| Formula | Symmetry | Case | Functional | Calculated band gap [eV] |
|---|---|---|---|---|
| CsPbBr3 | I4/mcm | +1.6% biaxial strain in the (110) plane, other dimensions held | revM06 | 4.17 |
| orthorhombic Mn-Co-Ru-Sn compound MnCoRuSn | Pmmm | - | DFT-r2SCAN | 0.00 |